First-principles data

Task: estimate the hybrid DFT (HSE06) result for a complex of interstitial C and a B-on-C substitution in 4H-carborundum (4H polytype, charge 0, spin 1/2, on the quasi-cubic site of C, about Cs symmetry, nucleus: Si with 3 C at 1.86 to 1.87 Å and 1 B at 1.87 Å, 2.88 Å from the atom with the most spin) (remark: this charge is never the stable one; the isotropic part lacks core polarization).
Answer: ²⁹Si isotropic hyperfine coupling constant -129 MHz and anisotropic ²⁹Si hyperfine constant b (A∥ = a + 2b) -13.3 MHz

Task: estimate the HSE06+rVV10 on r2SCAN+rVV10 geometries result for one Mn atom on suspended single-layer 1H-WS₂ with a vacancy cluster of one W plus its six nearest-neighbour S atoms (remark: the same calculation in r2SCAN+rVV10 missed its lab check; the empty opening is metastable).
Answer: binding strength at the deepest site, measured from the isolated atom (positive if bound) 5.63 eV and energy of the lowest-energy site referenced to the adatom on the pristine sheet -5.30 eV